Computed values

We ran PET-MAD-S 1.6 (machine-learned potential) on NbP in I41md (-0.75% biaxial strain in the (100) plane) and found that its lowest optical phonon at the zone centre (negative if imaginary) is 178.2 cm⁻¹.